bare Cu(100), C atom (in C5MoO5; bonded to O and Mo) of reacted Mo(CO)6 (split into C5MoO5 (on Cu) and CO (on Cu)), coverage 0.99 per nm² by PBEsol ΔSCF on r2SCAN+rVV10 geometries (remark: its lab check passed, but had no case like this; other products may be lower; a charge-transfer final state, so the main line may lie higher) -> binding energy of the C 1s photoemission line (zero at the Fermi level, calibrated using one measured line) 286.18 eV